With r²SCAN, we obtain for Al5CuAgPt [P3m1] a density of 6.628 g/cm³, a mean distance to the nearest neighbour of 2.543 Å, a lattice constant a of 4.298 Å, a lattice constant c of 7.853 Å and a mean distance from the Pt site to its 11 nearest neighbours of 2.695 Å.
Calculations on NiCo5Te8 [F-43m] with r²SCAN yield a density of 7.840 g/cm³, a mean distance to the nearest neighbour of 2.456 Å, a lattice constant a of 10.52 Å and a mean distance from the Te site to its 4 nearest neighbours of 2.517 Å.
With r²SCAN, we obtain for IrW4MoTa6 [Imm2] a density of 17.56 g/cm³, a mean distance to the nearest neighbour of 2.778 Å, a lattice constant a of 4.551 Å, a lattice constant b of 6.429 Å, a lattice constant c of 13.64 Å and a mean distance from the Ir site to its 8 nearest neighbours of 2.795 Å.
With r²SCAN, we obtain for Pb4Pt4PdNi3 [Cm] a density of 14.74 g/cm³, a mean distance to the nearest neighbour of 2.660 Å, a lattice constant a of 7.994 Å, a lattice constant b of 8.013 Å, a lattice constant c of 7.760 Å and a β of the conventional cell of 120.9 °.
With HSE, we obtain for RbCs3O2 [P-4m2] a density of 4.792 g/cm³, a mean distance to the nearest neighbour of 3.068 Å, a lattice constant a of 5.020 Å, a lattice constant c of 7.100 Å and a mean distance from the O site to its 8 nearest neighbours of 3.074 Å.
Calculations on HfZrSr2O6 [P21/c] with r²SCAN yield a density of 6.533 g/cm³, a mean distance to the nearest neighbour of 2.170 Å, a lattice constant a of 5.782 Å, a lattice constant b of 5.812 Å, a lattice constant c of 10.02 Å and a β of the conventional cell of 125.2 °.
With GGA-PBEsol, we obtain for RuYbO3 [Pnma] a density of 9.687 g/cm³, a mean distance to the nearest neighbour of 2.054 Å, a lattice constant a of 5.691 Å, a lattice constant b of 7.530 Å, a lattice constant c of 5.154 Å and a mean distance from the Ru site to its 6 nearest neighbours of 2.020 Å.
With HSE, we obtain for tripotassium hexafluoroaluminate (K3AlF6) [I4/m] a density of 2.718 g/cm³, a mean distance to the nearest neighbour of 2.074 Å, a lattice constant a of 6.016 Å, a lattice constant c of 8.720 Å and a mean distance from the K site to its first shell of neighbours of 2.794 Å.